Calculated properties

V$_3$P (Pm-3n) was studied in DFT (PBEsol) (remark: without LO-TO splitting), where its highest phonon wavenumber at q = 0 (without LO–TO splitting) equals 353 cm⁻¹. SnCr$_2$MnO$_6$ (R3) was studied in DFT (r2SCAN) (remark: without LO-TO splitting), where its highest phonon wavenumber at q = 0 (without LO–TO splitting) equals 648 cm⁻¹.